- unsupported (001) nanosheet comprising 6 cationic layers of m-ZrO₂ (P21/c), with 2 HCl taken up on each face per 27 Å² cell: r2SCAN+rVV10 (remark: not checked against measurements) average cation–Cl bond length for surface Cl coordinated to 1 cation 2.55 Å, mean net atomic charge from Bader analysis for surface chlorine bound to 1 cation -0.68 e, ⟨M–Cl⟩ bond length of 2-coordinated surface Cl atoms 2.64 Å, mean Bader charge qB of μ_2-Cl at the surface -0.66 e, ⟨M–O⟩ bond length of 3-coordinated surface O atoms 2.08 Å, mean Bader charge qB of μ_3-O at the surface -1.29 e
- unsupported (111) nanosheet comprising 5 cationic layers of m-Hf₀.₅Zr₀.₅O₂ (P21/c), Hf and Zr in alternate planes, with 1 HCl taken up on each face per 49 Å² cell: r2SCAN+rVV10 (remark: not checked against measurements; sensitive to the arrangement of H) mean bond length of Cl bound to 1 cation (at the face with the lower vacuum level) 2.48 Å, mean Bader charge of Cl bound to 1 cation (at the face with the lower vacuum level) -0.68 e, mean bond distance from O to its 2 nearest-neighbor cations at the surface where the vacuum level is lower 2.01 Å, mean Bader charge on O atoms coordinated by 2 cations on the lower-vacuum-level face -1.27 e, mean bond distance from O to its 3 nearest-neighbor cations at the surface where the vacuum level is lower 2.13 Å, mean Bader charge on O atoms coordinated by 3 cations on the lower-vacuum-level face -1.31 e
- Pca2_1 HfO₂ (101) slab in vacuum (8 cation layers), polar axis c, with 1 × (Cl⁻ added on the positive face and H⁺ added on the negative face) per 36 Å² cell: r2SCAN+rVV10 (remark: not checked against measurements) mean bond length of Cl bound to 1 cation (at the polarization's positive face) 2.41 Å, mean Bader charge of Cl bound to 1 cation (at the polarization's positive face) -0.70 e, ⟨dM–O⟩ for μ_2-O at the positive polar surface 2.00 Å, average Bader charge of 2-fold coordinated O on the positive polar surface -1.27 e, ⟨dM–O⟩ for μ_3-O at the positive polar surface 2.12 Å, average Bader charge of 3-fold coordinated O on the positive polar surface -1.31 e